Computed values

[r2SCAN+rVV10] non-crystalline Al2O3, reaction Al-O + NH3 → Al-NH2 + H-O of one molecule with one Al-O bond, product structure, from one representative bond of length 1.77 Å between the attacked Al (bound to 4 O) and the departing O (bound to 3 Al, at 115° and 118° to the bond) (remark: a learned potential made the glass; other bonds change too; the attacked bond doesn't fully break): Bader effective charge of the Al being attacked = 2.50 e, Bader charge on the leaving O atom = -1.57 e, Bader charge of the molecule-derived N = -1.70 e, Bader effective charge of the H atom that undergoes transfer = 0.64 e
[r2SCAN+rVV10] non-crystalline AlN, reaction Al-N + H2 → Al-H + H-N of one molecule with one Al-N bond, at one 1.9 Å bond picked as typical, with the attacked Al bonded to 4 N, and the leaving N to 4 Al at angles of 112°, 116° and 121° to the bond, with the molecule beside it, before it reacts (remark: a learned potential made the glass): Bader effective charge of the Al being attacked = 2.42 e, Bader charge on the leaving N atom = -2.38 e, partial charge (Bader) on the attacking H of the molecule = -0.07 e, Bader effective charge of the H atom that undergoes transfer = -0.06 e